{"formula": "(112) orthorhombic Mg3Ni2Al9 surface", "sg": "#71", "case": "no spin", "xc": "r2SCAN+rVV10", "surface energy per unit area [J m-2]": 1.19}
{"formula": "Mn6N5", "sg": "C2/m", "xc": "DFT (r2SCAN)", "K_0 [GPa]": 155}
{"formula": "monoclinic InAl31Si16Te16", "sg": "#3", "xc": "HSEsol", "theoretical E_g [eV]": 1.49}
{"formula": "Lu2ZrO5", "sg": "C2/c", "case": "neutral O vacancy, O-rich", "xc": "hybrid DFT (HSE06)", "formation energy E_f [eV]": 6.77}
{"formula": "orthorhombic TlAgS", "sg": "#62", "xc": "r2SCAN+rVV10", "volume [Å^3/atom]": 22.2}
{"formula": "orthorhombic Pa3Mn2Al3", "sg": "#63", "xc": "DFT (r2SCAN)", "largest atom-resolved magnetic moment [μ_B]": 3.33, "magnetisation μ_0M [T]": 0.28, "absolute spin polarisation at the Fermi level [%]": 42, "energy of the lowest non-ferromagnetic order relative to the ferromagnetic state [meV per magnetic atom]": 4}
{"formula": "B2 MnNi", "sg": "Pm-3m", "case": "double counting: fixed, kelvin: 600", "xc": "r2SCAN+DMFT at 600 K with a fixed double counting, paramagnetic", "DMFT-calculated electronic gap of the paramagnet [eV]": 0.0, "largest long-time local moment (z component, paramagnetic DMFT) [μ_B]": 3.56, "largest equal-time local moment ⟨m_z²⟩^(1/2) from dynamical mean-field theory (DMFT) [μ_B]": 3.71, "experiment": "MnNi (L1_0, P4/mmm): band gap = 0 eV (a metal, no gap)"}
{"formula": "orthorhombic YSeBr", "sg": "#59", "xc": "DFT (r2SCAN)", "net spin moment [μB/atom]": 0.00}
{"formula": "(70-1) monoclinic Cu3Ga3Te4Se2 surface", "sg": "#5", "xc": "r2SCAN+rVV10", "surface energy per unit area [J m-2]": 0.54}
{"formula": "triclinic Ba4BiAu7F32", "sg": "#1", "xc": "DFT (r2SCAN)", "ΔE_f [eV/atom]": -2.21}
{"formula": "(101) orthorhombic Sc5Rh2Al4 surface", "sg": "#55", "xc": "DFT (r2SCAN)", "work function [eV]": 3.50}
{"formula": "Nb3Ni2Si", "sg": "Fd-3m", "case": "(110) surface", "xc": "learned potential, on a structure that it relaxed and DFT didn't", "MLIP adsorption energy of OH at the MLIP-relaxed geometry, without DFT relaxation [eV]": -2.15}